At the one-shot HSE06 on r2SCAN+rVV10 orbitals and geometries level, a free-standing (101) slab of polar orthorhombic (Pca21) HfO2 with 8 cation layers (polar c axis, coverage of 3 H2O per 36 Å² on each face) (remark: not checked against measurements) shows a total energy of the corresponding bulk phase relative to the bulk m-phase (P21/c) of 71.9 meV per cation.